First-principles data

With DFT (r2SCAN), we obtain for ordered Ga0.25In0.75Sb0.5As0.5 (Pmm2) (remark: doubtful: it includes the strain energy of another functional's geometry) an energy of mixing from GaIn3As4 and GaIn3Sb4 in the Pmm2 structure of 25.24 meV/atom.